When the (100) facet of Pt2Sn [I4/mmm, No. 139] (d_slab = 5.9 Å) is calculated with HSEsol, the work function is 5.0 eV. We ran PBEsol on Te incorporated on the Sb sublattice (Te_Sb) in ordered CaAuP0.5Sb0.5 [P3m1, No. 156] (1/9 substitution) (remark: doubtful) and found that its density of states within about 0.4 eV of the Fermi level is 0.292 states/eV per atom. When Cu incorporated on the Mn sublattice (Cu_Mn) (site 3 of 3) in La2Mn3RhP4 [P-4m2, No. 115] (1/9 substitution) is calculated with r2SCAN (remark: doubtful: the cells may be in different spin or electronic states, so their differences needn't come from the stated change), the lattice constant a is 3.946 Å, the lattice constant c is 11.52 Å, the mean distance from the doped site to its 4 nearest neighbours is 2.345 Å and the change in volume per atom is 8.316 %. We ran HSEsol on the (100) facet of Li2TlMnBr6 [P-1, No. 2] (d_slab = 10.4 Å) (remark: doubtful: the cells may differ in a second way, such as a distortion that only some of them made, so their differences needn't come from the stated change) and found that its electron affinity is 6.2 eV.